Calculated properties

Task: estimate the r2SCAN result for a (101)-oriented surface of SrPdCd4 intermetallic in Pmma.
Answer: γ_surf 0.79 J/m2

Task: estimate the r2SCAN+rVV10 result for Ag2HgGeSeS3 in P1.
Answer: bulk elastic modulus 45 GPa

Task: estimate the r2SCAN+rVV10 result for AgCu16Hg8Si7Te24S8 in Cm.
Answer: shear elastic modulus 20 GPa and modulus of elasticity 53 GPa

Q: What does HSE06 give for samarium thulium oxide (Sm3TmO6) in R-3?
A: The cell volume per atom is 15.7 A^3/atom.

Q: What does r2SCAN+rVV10 give for silver cadmium gallium selenide (AgCd2GaSe4) in I-42m?
A: The {001} Wulff area fraction is 3.8 %.

Task: estimate the a hydrogen-like model (on r2SCAN's band mass) result for an interstitial magnesium atom (Mg_i) in indium gallium aluminum oxide (InGa2AlO6) in C2/c (remark: a hydrogen-like estimate).
Answer: position of the defect's donor level below E_CBM 0.04 eV and energy separation between the deepest defect level and the nearest band edge 0.15 eV

Q: What does PBEsol give for yttrium zirconium antimonide (YZrSb) in I4/mmm?
A: The bulk elastic modulus is 88 GPa.

Q: What does rev-vdW-DF2 give for SiSe2 in P21/c?
A: The crystal density is 3.89 g/cm3 and the energy above the convex hull of competing phases is -391 meV/atom.
Experiment gives SiSe2 (Ibam) a density of 3.65 g/cm³.